Q: What does PET-OMat-S (machine-learned potential) give for AgAu4Sn (space group F-43m, No. 216)?
A: The formation enthalpy is 0.0 eV atom⁻¹.

Q: What does r²SCAN+rVV10 give for RuNiCuAl3 (space group P4mm)?
A: The density of states N(E) averaged over approximately EF ± 0.2 eV is 0.367 states/eV per atom, the ħω_p (directional average) is 5.325 eV, the unscreened plasma energy in the basal plane is 5.579 eV, the c-axis Drude plasma frequency is 4.777 eV, the product of resistivity and electron mean free path, averaged over directions is 10.99 10⁻¹⁶ Ω m² and the in-plane ρ0 × λ (⊥ c) is 9.923 10⁻¹⁶ Ω m².

Task: estimate the r2SCAN result for BaMgCu (space group P-6m2).
Answer: mass density 4.017 g cm⁻³, average nearest-neighbor distance 3.032 angstrom, lattice parameter a 4.728 angstrom, c-axis lattice parameter 4.809 angstrom and ⟨d⟩ from the Cu site to its 3 NNs 2.729 angstrom

Q: What does WC give for LiTlS (space group P3m1, No. 156)?
A: The calculated direct gap Eg,dir is 1.825 eV.

Task: estimate the WC result for Ca3GaO (space group Pm-3m) (+1.6% biaxial strain in the (001) plane).
Answer: density of states N(E) averaged over approximately EF ± 0.2 eV 0.707 states/eV per atom

Task: estimate the SCAN result for Al7As2Sb5 (space group R3m, No. 160) (remark: doubtful: it includes the strain energy of another functional's geometry).
Answer: formation enthalpy -0.3 eV atom⁻¹

Q: What does LDA give for Ba4SeTe3 (space group Pmmm) (-1.6% biaxial strain in the (001) plane)?
A: The calculated direct gap Eg,dir is 1.231 eV.

Task: estimate the r2SCAN result for CuCNTe (space group R3m, No. 160).
Answer: reciprocal of the direction-averaged inverse hole effective mass 0.348 m_e